CrCuMn₂O₄F₄ (space group Immm, orthorhombic) was studied in HSE06 (remark: doubtful: it includes the strain energy of another functional's geometry), where its enthalpy of mixing ΔH_mix from the Cmmm end members CuMnO₂F₂ and CrMnO₂F₂ equals 16.20 meV/atom.